BP (F-43m) with Sn on 3.12% of the B sites (1.3×10²¹ cm⁻³), periodic array of neutral dopants, at the undoped r2SCAN lattice, no spin-orbit coupling | HSE06 on r2SCAN geometries (remark: this method missed its lab check) | calculated ΔEg on doping (host-like band edges) -0.181 eV